Simulation summary

[r2SCAN meta-GGA] CaIrO3-type NaCoF₃(110) slab, 5.7 Å thick layer: magnetization M = 0.60 μB per atom